Calculated properties

tetragonal FeRh3Ga2 (space group P4/mmm) was studied in r2SCAN, where its permittivity at 633 nm (ε1) equals 9.6 and its permittivity at 633 nm (ε2) equals 19.
SrPtZnGe2 (space group I-4m2) was studied in r2SCAN, where its permittivity at 633 nm (ε1) equals 5.4 and its permittivity at 633 nm (ε2) equals 12.
tetragonal Ba2In7Sn (space group P-4m2) was studied in r2SCAN, where its permittivity at 633 nm (ε1) equals -2.7 and its permittivity at 633 nm (ε2) equals 25.
Ti4NbN2 (space group R-3m) was studied in r2SCAN, where its permittivity at 633 nm (ε1) equals 0.49 and its permittivity at 633 nm (ε2) equals 19.